At the PBEsol level, LaScInBiO6 (space group Pm) shows an enthalpy of formation of -2.36 eV atom⁻¹.
According to PBEsol, FeCo2Pd (space group #47) has an enthalpy of formation of 0.07 eV atom⁻¹.
At the vdW-DF-cx level, Cu3AsS3 (space group #161) shows an enthalpy of formation of -0.19 eV atom⁻¹. In the lab, Cu3AsS3 (phase not stated) shows a formation enthalpy of -163.9 kJ/mol (298 K, EMF).
At the PW91 level, Au3In2Sn (space group C2/m) (remark: doubtful: it includes the strain energy of another functional's geometry) shows an enthalpy of formation of -0.07 eV atom⁻¹.
At the PET-OMat-S (machine-learned potential) level, NiAl5 (space group #12) shows an enthalpy of formation of -0.14 eV atom⁻¹.
At the PET-MAD-S 1.6 (machine-learned potential) level, Ca2NF (space group #164) shows an enthalpy of formation of -2.18 eV atom⁻¹.
At the PBEsol+D3(BJ) level, Cd2AsI (space group #156) (remark: doubtful: it includes the strain energy of another functional's geometry) shows an enthalpy of formation of -0.18 eV atom⁻¹.
According to PBEsol, NbTi3Si4 (space group #47) has an enthalpy of formation of -0.56 eV atom⁻¹.
At the r2SCAN level, CsSr2AsCl2 (space group P-6m2) shows an enthalpy of formation of -1.94 eV atom⁻¹.
At the LDA level, LiGaSSe (space group #156) (remark: doubtful: it includes the strain energy of another functional's geometry) shows an enthalpy of formation of -0.68 eV atom⁻¹.
According to PET-MAD-S 1.6 (machine-learned potential), InGaAl3As5 (space group Imm2) has an enthalpy of formation of -0.52 eV atom⁻¹.
At the r2SCAN level, wurtzite LiCl shows an enthalpy of formation of -2.06 eV atom⁻¹. As measured, LiCl (Fm-3m) has a formation enthalpy of -97.7 kcal/mol (single crystal, 298 K).
According to LDA, VSnS3Se (space group #156) (remark: doubtful: it includes the strain energy of another functional's geometry) has an enthalpy of formation of -0.61 eV atom⁻¹.
According to PW91, IrNiCu4Ga4 (space group P4mm) has an enthalpy of formation of -0.08 eV atom⁻¹.
According to PBE+U, RhCo3O6 (space group #7) has an enthalpy of formation of -1.24 eV atom⁻¹.
According to MACE-MPA-0 (machine-learned potential), In2GaP3 (space group Cc) has an enthalpy of formation of -0.29 eV atom⁻¹.